DFT results

A Mn-for-Si substitution in beta-silicon nitride (orientation-averaged, defect charge -2, spin moment 5 μ_B, neglecting scattering by free electrons and holes) was studied in HSE06 (partly with r2SCAN force constants) + T-matrix and Boltzmann transport (remark: the same calculation in r2SCAN missed its lab check on dopants that give free carriers; the defect's scattering is probably a little low; leaves out scattering by the defect's spin or reorientation; may not be converged in the phonon mesh; this method makes the pure crystal's conductivity far too high), where its lattice thermal conductivity at room temperature for a defect concentration of 1 × 10¹⁷ cm⁻³ equals 203 W/(m·K), its k_L (300 K, defect conc. 1e18 cm⁻³) equals 196 W/(m·K), its lattice thermal conductivity (LTC) with 1 × 10^19 defects/cm^3 at room temperature equals 153 W/(m·K) and its lattice contribution to the thermal conductivity at room temperature with 1 × 10²⁰ defects per cm³ equals 73.8 W/(m·K). the gas-phase reaction Lu(OMe)3 → Lu(OMe)2 + OMe was studied in PBE0-D3(BJ) (remark: not checked against measurements), where its bond-breaking enthalpy at 298 K equals 417.8 kJ mol⁻¹ and its ΔS of reaction at T = 298 K and p = 1 bar equals 141 J/(mol K). Within rev-vdW-DF2, the reaction Mo(N(CH3)2)4(g) + 8 HCOOH(g) → Mo(s) + 16 CO(g) + 20 H2(g) + 2 N2(g) (remark: this method missed its lab check, putting depositions too far uphill) is found to have an electronic reaction energy ΔE_r of 22.45 eV, a reaction free energy at 200 °C with each gas at 1 bar of -1.13 eV, a reaction free energy at 300 °C with each gas at 1 bar of -5.02 eV and a reaction free energy at 400 °C with each gas at 1 bar of -8.94 eV. Within ωB97M-V/SMD//B3LYP-D4 with no outer waters, [CrO2F4]2- (solvent: water) (octahedral, S = 0) is found to have an intrinsic atomic orbital (IAO) charge of the Cr atom of 1.57 e, a mean partial charge per fluorine ligand in the intrinsic atomic orbital basis of -0.68 e and an average IAO charge per oxo ligand of -0.42 e. Al(CH2CHCH2)(C2H5)* dissociation into Al(C2H5)* and CH2CHCH2* on the Al/Rh-terminated RhAl(110) surface was studied in harmonic transition-state theory on RPBE//rev-vdW-DF2 (remark: a bond is so stretched that an adsorbate may be little more than its pieces), where its log₁₀ of the forward rate constant k_f (s⁻¹) at 200 °C equals 10.3, its log₁₀ of the forward rate constant k_f (s⁻¹) at 300 °C equals 10.7 and its log₁₀ of the forward rate constant k_f (s⁻¹) at 400 °C equals 11.0. OH occupying one S site in an unsupported 1T-phase HfS2 monolayer was studied in HSE06 (remark: a shallow level, mostly set by the cell's size; depends on the cell's size; such values missed their lab check), where its donor level (+1/0) above E_v equals 1.93 eV, its donor level (+1/0) below E_c equals 0.25 eV and its Fermi-level position of the +1/0 charge-state transition, with the vacuum level as zero equals -5.13 eV. HfI4 on NH-terminated TiN(111), with 1 ML NH in the next-layer N sites (intact molecule, surface coverage 1.08 nm^-2) was studied in rev-vdW-DF2 (remark: an idealized termination), where its shortest adsorbate–surface Hf–N distance equals 2.24 angstrom. Within LAK on r2SCAN geometries, R3m InGaZnO4 with 11.1% of the Ga atoms replaced by Ti (1.4×10²¹ cm⁻³) (periodically doped crystal, Ga and Zn segregated by layer, neutral dopants, cell held at the pristine r2SCAN size and shape, no spin-orbit interaction) (remark: not checked against measurements; the mass is rough, as the band is strongly mixed) is found to have a Fermi velocity relative to that of the undoped band, corrected for supercell zone folding of 0.78. Within RPBE//r2SCAN+rVV10, tetrakis(tert-butoxo)hafnium adsorbed on pristine C54-TiSi2(001) (in-plane cell area 1.57 nm²) (remark: not checked against measurements; the slab has a lower form) is found to have a molecular adsorption energy (negative if bound) of 0.69 eV. the gas-phase dissociative electron attachment e⁻ + CoH(CO)3 → Co(CO)3⁻ + H was studied in PBE0-D3(BJ)//ωB97X-D3(BJ) (remark: not checked against measurements; the double hybrid and the other functionals disagree), where its 0 K thermochemical threshold energy equals 0.62 eV. the aqueous oxidation of the Si-Si bond of Si(OH)3-SiH3 (a cluster model of silicon) by HOCl (3 further explicit waters, etchant at 1 mol/L, one-step oxidation) was studied in PBE0-D3(BJ)/SMD//B3LYP-D4 (remark: this method missed its lab check; the change with temperature is unreliable), where its common logarithm of the transition-state theory (TST) rate per bond per second in 1 molar etchant at 80 °C equals 0.7. Within LC-ωPBE-D3(BJ)/SMD//B3LYP-D4, the aqueous cleavage of the Si-O bond of Si(OH)-O at a bridgehead of the cage Si(OSiH2O)3SiH (a cluster model of SiO2) by OH⁻ (extra explicit waters: 3, etchant: 1 M, mechanism: associative) (remark: this method missed its lab check; the change with temperature is unreliable) is found to have a common logarithm of the transition-state theory (TST) rate per bond per second in 1 molar etchant at 80 °C of 3.4.